GaN in P63/mmc
functional: GFN1-xTB (tight binding)
relative energy vs. the wurtzite polymorph: 430.2 meV/atom